First-principles data

* amorphous Te₇₉Ge₂₁: r²SCAN+rVV10 (remark: a learned potential made the glass) density 5.487 g/cc, modulus of elasticity 20.0 GPa, mean coordination 2.56, bond length (mean) 2.719 Å, formation energy 0.0829 eV atom⁻¹
* amorphous Ge₄₇Sb₂₃S₁₈Te₁₂: r²SCAN+rVV10 (remark: a learned potential made the glass) density 5.093 g/cc, modulus of elasticity 41.2 GPa, mean coordination 3.21, bond length (mean) 2.575 Å, formation energy 0.0306 eV atom⁻¹